Task: estimate the SCAN result for TiNbNi (space group Ima2).
Answer: density of states within about 0.2 eV of the Fermi level 1.053 states/eV per atom